With r²SCAN+rVV10, we obtain for a monolayer of SnSe isostructural with SnS (under -2% uniaxial strain along the zigzag direction, armchair lattice constant fixed, relaxed from a polar initial structure) (remark: not checked against measurements) a minimum bond length d(Sn–Se) for Sn in 5-fold coordination of 2.70 Å and a maximum Sn–Se bond length for Sn with coordination number 5 of 3.31 Å.